Crystal	System	Functional	Remark	Polarisation switching barrier [meV per formula unit]	Relative energy of the reversed state (initial state = 0, dopants not redistributed) [meV per formula unit]
wurtzite-type GaN with boron substituted on 16.7% of the cation sites	(0001) film at +2% biaxial strain, one quasi-random Ga40B8N48 cell, uniform polarization reversal through the layered hexagonal structure	DFT (r2SCAN)	not checked against measurements	371.2	4.9